| compound | symmetry | functional | lattice constant a [Å] | lattice constant b [Å] | lattice constant c [Å] | density [g/cm³] | mean distance to the nearest neighbour [Å] | β of the conventional cell [°] |
|---|---|---|---|---|---|---|---|---|
| Ga3AlP2As2 | Cm | r²SCAN | 13.05 | 3.934 | 6.809 | 4.323 | 2.386 | 100.0 |